Calculated properties

An O atom (bonded to 2 In and 2 Zn; 2.83 Å from the defect) at an O vacancy holding one H (charge -1; as H on metal; the missing O was bonded to 1 In and 3 Zn; nearest metals Zn at 1.7 Å, In at 2.0 Å, Zn at 2.3 Å, Zn at 3.1 Å and Zn at 3.2 Å) in low-density amorphous InGaZnO4 (4.75 g/cm³) was studied in DFT-r2SCAN (remark: not checked against measurements; a learned potential made the glass; it may ionize in a larger cell; metals trap two of the electrons, and in HSE06 such forms are almost never as stable as charge +1; without the cell's charged background, about 0.2 eV higher per unit of positive charge; with the core hole its sign may differ), where its initial-state chemical shift of the O 1s binding energy from its mean in the defect-free film equals 0.26 eV and its ΔEB(O 1s, initial state) with respect to the same site in the defect-free cell equals 0.42 eV.